Computed values

compound	symmetry	theory	result
rhombohedral potassium yttrium telluride (KYTe$_2$)	R-3m, rhombohedral	DFT-HSE06	computed energy band gap 1.97 eV
monoclinic intermetallic LaNiZn	C2/m, monoclinic	DFT-r2SCAN	La 5d orbital occupancy per atom 2.6; band center ε_5d − E$_F$ of occupied La states -2.15 eV; La 4f orbital occupancy per atom 0.2; band center ε_4f − E$_F$ of occupied La states -1.47 eV; Ni 3d orbital occupancy per atom 8.9; band center ε_3d − E$_F$ of occupied Ni states -1.82 eV
trigonal nickel rhodium fluoride (NiRhF$_6$)	P312, trigonal	r2SCAN+U	hole effective mass in the ab plane 9.7 m_0; hole mass parallel to the c-axis 4.8 m_0
monoclinic potassium calcium rhodium oxide (K$_2$CaRhO$_4$)	P2/m, monoclinic	DFT-HSE06	maximum magnitude of the atomic-sphere moment μ(Rh) 0.57 Bohr magnetons; maximum magnitude of the atomic-sphere moment μ(O) 0.12 Bohr magnetons